compound & theory & remark & result \\
\hline
V_O in amorphous In-Sn-Zn-O (In:Sn:Zn = 4:1:1 at. ratio) & DFT-r2SCAN & a learned potential made the glass; probably too shallow; leaves out levels buried in the valence band; some of its traps are shallow in r2SCAN, and may ionise in a larger cell & inter-site standard deviation of the occupied defect-state Kohn-Sham eigenvalue, charge 0 0.30 eV \\
single H trapped at an O vacancy in amorphous Ga–Zn–O with an Ga:Zn cation ratio of 5:1 & DFT-r2SCAN & a learned potential made the glass; not checked against measurements; leaves out levels buried in the valence band & inter-site standard deviation of the occupied defect-state Kohn-Sham eigenvalue, charge -1 0.22 eV \\
V_O defect in amorphous In-Nb oxide, In/Nb = 5/1 & HISS & a learned potential made the glass; leaves out levels buried in the valence band; some of its traps are shallow in r2SCAN, and may ionise in a larger cell & inter-site standard deviation of the occupied defect-state Kohn-Sham eigenvalue, charge 0 0.42 eV \\